Calculated properties

When the etch step CH3Cl(g) → CH3 (on 1 Au) + Cl (on 3 Au) (CH3Cl breaking its C-Cl bond) on clean Au(111) (surface area of 1.16 nm² per cell) is calculated with r2SCAN+rVV10 (remark: not checked against measurements), the activation energy Ea, referenced to the adsorbed state is 1.58 eV, the transition-state energy relative to the separated reactants is 1.16 eV, the reverse barrier is 1.59 eV and the maximum energy climb along the reaction path, from any state to a later one is 1.58 eV.

When the reaction N-Zr(NH2)(NMe2)2* + NH3 → N-Zr(NH2)2(NMe2)* + HNMe2 (co-reactant's ligand exchange; following N-H* + Zr(NMe2)4 → N-Zr(NMe2)3* + HNMe2 and then N-Zr(NMe2)3* + NH3 → N-Zr(NH2)(NMe2)2* + HNMe2; the grafted Zr is bonded to one NH and one NH2 of the surface) on β-Si3N4(0001) with 6.0 NH2 and 6.0 NH per nm² (1.50 nm² cell) is calculated with RPBE//r2SCAN+rVV10 (remark: r2SCAN+rVV10 missed its lab check on barriers), the forward barrier from the adsorbed state is 0.80 eV, the transition-state energy relative to the separated reactants is 0.54 eV, the reverse barrier from the adsorbed products is 0.52 eV and the overall barrier for reaction and desorption, taken as the largest uphill energy difference from any earlier to any later state is 0.80 eV.

We ran PBE0-D3(BJ) on r2SCAN+rVV10 geometries on the reaction Si-C + CH3OH → Si-OCH3 + H-C of one molecule with one Si-C bond in bridged organosilica glass (SiCOH) with 25% CH2 and 75% O bridges (simulated as Si32C16O48H32) (at the bond giving the lowest saddle point located) (remark: barely checked against measurements; the glass is a bond-switching model; probably about 0.2 eV too low, to judge by coupled cluster on molecules) and found that its barrier height from the molecule's lowest-energy configuration adjacent to the bond is 1.81 eV.

When the etch step (*O)2Si(OH)2 + HF(g) + NH3(g) → (*O)2SiF(OH) + H2O(g) + NH3(g) (HF replacing OH, with NH3 as the proton's relay) on amorphous SiO2 with an OH coverage of 4.1 nm⁻² (at one SiO₄ unit with initial-state Si–O distances of 1.60, 1.63, 1.64 and 1.64 Å, lateral cell area 1.45 nm²) is calculated with ωB97M-V//r2SCAN+rVV10 (remark: r2SCAN+rVV10 missed its lab check on barriers; one patch of a glass that a learned potential made; one site of one small amorphous model; the surface is metastable, as it has a lower form), the activation energy Ea, referenced to the adsorbed state is 0.61 eV, the transition-state energy relative to the separated reactants is -1.01 eV, the reverse barrier from an intermediate is 0.18 eV and the effective barrier including desorption, defined as the largest rise from any state to a later state is 1.39 eV.

When the etch step (*Si)3Si(OH) + HF(g) + HF(g) → (*Si)3SiF + HF(g) + H2O(g) (HF replacing OH, with a second HF as the proton's relay) on (111)-oriented Si with 100% of its top-layer atoms carrying one OH apiece (simulation cell of 1.15 nm²) is calculated with rev-vdW-DF2//r2SCAN+rVV10 (remark: r2SCAN+rVV10 missed its lab check on barriers; a higher saddle may lie on the way), the forward barrier from the adsorbed state is 1.00 eV, the transition-state energy relative to the separated reactants is -0.61 eV, the reverse barrier from the adsorbed products is 1.01 eV and the overall reaction barrier, taken as the greatest climb from any state to a later one on the energy profile including desorption is 1.34 eV.

We ran rev-vdW-DF2//r2SCAN+rVV10 on the reaction C2H5* + H* → C2H6(g) (recombinative desorption) at two bonded surface atoms (Ga-C2H5 and As-H) on otherwise clean GaAs(111)A-(2×2) (A = 1.66 nm² per surface cell) (remark: r2SCAN+rVV10 missed its lab check on barriers; a higher saddle may lie on the way) and found that its E_act is 1.29 eV and its reverse barrier from the adsorbed products is 2.07 eV.

We ran HSE06-D3(BJ)//r2SCAN+rVV10 on the etch step (*Ge)(*Si)(*SiH)GeH + HF(g) → (*Si)(*SiH)GeHF + *GeH (HF breaking the Ge-Ge back bond) on H/Si0.5Ge0.5(100)-(2×1) at a coverage of one H on each dimer atom (Ge site, starting neighbours H 1.54 Å, Si 2.40 Å, Si 2.46 Å, Ge 2.44 Å, the 2.44 Å bond breaks, 1.22 nm² surface cell) (remark: r2SCAN+rVV10 missed its lab check on barriers; one random arrangement of the alloy) and found that its forward barrier from the adsorbed state is 1.90 eV, its transition-state energy relative to the separated reactants is 1.71 eV and its reverse barrier is 1.09 eV.

When the reaction O-ZnEt* + H2O2 → O-Zn(OEt)* + H2O (oxidant's insertion; following O-H* + ZnEt2 → O-ZnEt* + C2H6; the grafted Zn is bonded to one O and one OH of the surface) on hydroxylated wurtzite ZnO(0001) (5.6 bridging OH nm⁻²) (A = 1.08 nm² per surface cell) is calculated with rev-vdW-DF2//r2SCAN+rVV10 (remark: not checked against measurements; a higher saddle may lie on the way; other bonds change too; the polar slab has an unscreened field; the saddle covers only a later part of the step), the energy barrier measured from the start of the path is 3.15 eV and the transition-state energy relative to the separated reactants is -1.86 eV.

When the etch step I(g) → I (on its neighbour Ge), with the surface's Ge-Ge (the named bond) parted, and Ge-H formed (the first reaction of I• near the Ge-Ge dimer bond of (*Ge)2(*GeH)GeI) on Ge(100)-(2×1), with one H on each dimer atom (1.28 nm² cell) is calculated with r2SCAN+rVV10 (remark: this method missed its lab check on barriers; a barrierless path may exist; another bond may react more easily; semilocal DFT tends to lower or remove radicals' barriers), the activation energy Ea, referenced to the adsorbed state is 0.11 eV.

We ran r2SCAN+rVV10 on the reaction H2 → H* + H* (dissociative adsorption) on bare AlN(10-10) (0.93 nm² cell) (remark: this method missed its lab check on barriers) and found that its Ea (relative to the adsorbed state) is 0.02 eV, its transition-state energy relative to the separated reactants is -0.26 eV and its reverse barrier is 1.11 eV.

When the etch step CF4(g) → CF3 (on 1 Ag) + F (on 3 Ag) (CF4 breaking its C-F bond) on bare Ag(111) (1.15 nm² cell) is calculated with RPBE//r2SCAN+rVV10 (remark: not checked against measurements), the activation energy Ea, referenced to the adsorbed state is 2.09 eV, the transition-state energy relative to the separated reactants is 2.23 eV, the reverse barrier is 0.88 eV and the maximum energy climb along the reaction path, from any state to a later one is 2.23 eV.

When the reaction O-H* + O-Zr(NMe2)3* → (O)2Zr(NMe2)2* + HNMe2 (later ligand exchange; following O-H* + Zr(NMe2)4 → O-Zr(NMe2)3* + HNMe2; the grafted Zr is bonded to two O and one OH of the surface) on amorphous Ta2O5 with 4.7 OH/nm² (A = 1.27 nm² per surface cell) is calculated with r2SCAN+rVV10 (remark: this method missed its lab check on barriers; one patch of a glass that a learned potential made; the proton has already passed before the step; the saddle may be that of another motion; the starting fragment isn't quite the equation's), the energy barrier measured from the start of the path is 0.60 eV, the reverse barrier from the adsorbed products is 0.11 eV and the energetic span of the reaction path, desorption included (largest rise from any state to a later one) is 1.18 eV.